{"compound": "SeO + O⁺ + 2e⁻ channel in the electron ionization of gas-phase SeO2", "method": "PBE0-D3(BJ)//ωB97X-D3(BJ)", "remark": "not checked against measurements", "0 K thermochemical limit for the reaction [eV]": 17.72}
{"compound": "InGaZnO4 in non-crystalline form", "system": "reaction In-O + H2O → In-OH + H-O of one molecule with one In-O bond, at one 2.27 Å bond picked as typical, with the attacked In bonded to 6 O, and the leaving O to 2 Ga, 1 Zn and 1 In at angles of 95°, 96° and 96° to the bond", "method": "PBE0-D3(BJ) on r2SCAN+rVV10 geometries", "remark": "a learned potential made the glass; the attacked bond doesn't fully break; a higher saddle may lie on the way", "theoretical E_g(Γ) at the transition state [eV]": 3.30}
{"compound": "adsorbed SiCl(CH3)3 on Cu(111)", "method": "optB88-vdW//rev-vdW-DF2", "remark": "the same calculation in rev-vdW-DF2 missed its lab check", "adsorbate binding energy (negative = attractive) [eV]": -0.56, "ΔE_form (ref. CH4(g), SiH4(g), HCl(g), H2(g)) [eV]": -0.94}
{"compound": "amorphous SiO2 with 4.1 OH per nm²", "system": "reaction [C2H3O2]* + MoOF4 → F* + [C2H3O2]MoOF3 at a full inhibitor layer of acetic acid (bound by AcOH + OH* → C2H3O2* + H2O; 3.4 per nm²), 1.45 nm² cell", "method": "ωB97M-V//r2SCAN+rVV10", "remark": "not checked against measurements; one patch of a glass that a learned potential made; the slab has a lower form", "ΔE_rxn (separated reactants → adsorbed products) [eV]": -1.12, "reaction energy to the fully separated products, referenced to the separated reactants [eV]": -0.20}
{"compound": "dissociation of adsorbed Ni(NO) into Ni* and NO* on Ni(111)", "method": "harmonic transition-state theory on optB88-vdW//rev-vdW-DF2", "remark": "the same calculation in rev-vdW-DF2 missed its lab check on barriers; a ligand is bound by another atom than usual", "decadic logarithm of the forward rate coefficient in s⁻¹ at 200 °C": 11.0, "decadic logarithm of the forward rate coefficient in s⁻¹ at 300 °C": 11.3, "decadic logarithm of the forward rate coefficient in s⁻¹ at 400 °C": 11.6}
{"compound": "AlNi", "space_group": "Pm-3m, #221", "system": "freestanding 0.61 nm (110) film, thickness: 3 atomic layers, top-side adsorbate: ordered H at 8.6 atoms/nm², temperature: 300 K, transport direction: [001]", "method": "r2SCAN", "remark": "not checked against measurements", "ballistic conductance normalised to width [G₀/nm]": 6.74, "ballistic Landauer conductance per cross-sectional area G/A [×10¹⁵ S/m²]": 0.860, "Sharvin conductance per unit area relative to the bulk value": 0.871, "conductivity relative to bulk at the same constant relaxation time": 0.669, "ballistic conductance ratio G/G_clean (same crystallographic direction)": 0.724}
{"compound": "am-In2O3", "system": "In atom (bonded to 6 O; 2.90 Å from the defect) at interstitial H (charge -1; as a hydroxyl; nearest metals In at 2.6 Å, In at 2.7 Å, In at 2.8 Å, In at 2.9 Å and In at 3.0 Å)", "method": "r2SCAN", "remark": "such values missed their lab check, which had only other elements; a learned potential made the glass; metals trap two of the electrons, and in HSE06 such forms are almost never as stable as charge +1; includes a lasting rearrangement of the glass; the sign means little, as η is near 1", "C_Q (e²qQ/h) of ¹¹⁵In [MHz]": 189, "quadrupolar asymmetry": 0.95}
{"compound": "metal-to-metal interface of fcc Al(111) with an interfacial C dose of 8 × 10¹⁴ at/cm²", "system": "from bottom to top, no twist between close-packed directions, aligned leads", "method": "r2SCAN + Landauer transport", "remark": "this method missed its lab check on sharp joins of pure metals; an idealized interface", "resistance-area product [fΩ m²]": 0.605, "⟨R⟩, average electron reflection probability [%]": 45.9, "Landauer conductance divided by cross-sectional area [×10¹⁵ S/m²]": 0.7581}
{"compound": "β-Si3N4(0001) with 6.0 surface NH2 and 6.0 surface NH species per square nanometre", "system": "reaction N-SiH3* + NH3 → N-SiH2(NH2)* + H2 (co-reactant's ligand exchange; following N-H* + SiH3(NiPr2) → N-SiH3* + HNiPr2; the grafted Si is bonded to one NH of the surface), in-plane supercell area 1.50 nm²", "method": "transition-state theory on rev-vdW-DF2//r2SCAN+rVV10", "remark": "r2SCAN+rVV10 missed its lab check on barriers", "log10(rate/s⁻¹) per free site from the gas at 1 Torr, 100 °C": -15.6, "log10(rate/s⁻¹) per free site from the gas at 1 Torr, 200 °C": -12.2, "log10(rate/s⁻¹) per free site from the gas at 1 Torr, 300 °C": -10.0, "log10(rate/s⁻¹) per free site from the gas at 1 Torr, 400 °C": -8.4, "log k (base 10, s⁻¹) referenced to the adsorbed state, T = 100 °C": -8.8, "log k (base 10, s⁻¹) referenced to the adsorbed state, T = 200 °C": -5.0}
{"compound": "Al3Pt2", "space_group": "P-3m1, #164", "method": "r2SCAN", "remark": "not checked against measurements", "electron-phonon coupling constant λ": 0.173, "electron–phonon transport coupling parameter λ_tr for current along a": 0.173, "transport EPC constant λ_tr (c axis)": 0.161, "ω_log [meV]": 20.6}
{"compound": "CsCl-type AgLi", "space_group": "Pm-3m, #221", "method": "RPBE", "cell parameter a [Å]": 3.240, "experiment": "a = 3.174 Å (cubic)"}
{"compound": "amorphous oxide with a metal composition of In:Ga:Zn = 1:3:2", "system": "O atom (bonded to 2 In and 2 Zn; 3.63 Å from the defect) at interstitial H (charge +1; as a hydroxyl; nearest metals Ga at 2.4 Å, Zn at 2.6 Å, In at 2.6 Å, Ga at 2.7 Å and Zn at 2.9 Å)", "method": "r2SCAN", "remark": "not checked against measurements; a learned potential made the glass; without the cell's charged background, about 0.2 eV higher per unit of positive charge; with the core hole its sign may differ", "O 1s BE shift (initial state only) vs. mean O BE of the defect-free film [eV]": 0.01, "change in the atom's initial-state O 1s binding energy on introducing the defect [eV]": 0.25}
{"compound": "mono-Cl-terminated Si(100)-(2×1) (one Cl bonded to each dimer atom)", "system": "etch step (*Si)2SiCl2 → the surface without it + SiCl2(g) (SiCl2 leaving; once the site has reacted with 1 Cl2), 1.18 nm² slab cell", "method": "r2SCAN+rVV10", "remark": "this method missed its lab check on desorption; includes the strain of a crowded layer", "reaction energy with the separated products as the final state [eV]": 1.57, "E_des of the gaseous product [eV]": 0.26}
{"compound": "OH⁻-mediated Ti–O bond scission in the TiO2 model cluster Ti(OH)3-OTi(OH)3 in water", "system": "microsolvated by 3 additional H2O, c(etchant) = 1 mol/L, bond hydrolysis", "method": "ωB97M-V/SMD//B3LYP-D4", "remark": "this method missed its lab check; includes the metal's uptake of water; the metal may hold too few waters; forms with a further bridge, which can be much lower, were left out", "ΔG of the reactant complex vs. separated reactants (25 °C) [kJ mol⁻¹]": -40.9, "relative Gibbs free energy of the Ti–O cleavage TS at 25 °C (separated reactants = 0) [kJ mol⁻¹]": -4.7, "ΔG(separated reactants → product complex) at 25 °C [kJ mol⁻¹]": -17.7}
{"compound": "the reaction AlH2(Cp)* → AlH2* + (Cp)* on Al/Co-terminated CoAl(110)", "method": "optB88-vdW//rev-vdW-DF2", "remark": "this method puts whole depositions too far uphill", "reaction energy at infinite separation of the adsorbed species [eV]": 0.24}
{"compound": "Ir", "space_group": "Fm-3m, #225", "system": "freestanding 0.67 nm (111) film, thickness: 3 atomic layers, top-side adsorbate: ordered N at 7.8 atoms/nm², temperature: 300 K, transport direction: [10-1]", "method": "PBEsol + non-self-consistent spin-orbit coupling on rescaled r2SCAN geometries", "remark": "not checked against measurements", "ballistic conductance normalised to width [G₀/nm]": 10.5, "ballistic Landauer conductance per cross-sectional area G/A [×10¹⁵ S/m²]": 1.23, "Sharvin conductance per unit area relative to the bulk value": 0.632, "conductivity relative to bulk at the same constant relaxation time": 0.358, "ballistic conductance ratio G/G_clean (same crystallographic direction)": 0.606}